Computed values

* tetragonal Fr3Sr2F7 (No. 139): r²SCAN effective mass of electrons 0.44 m0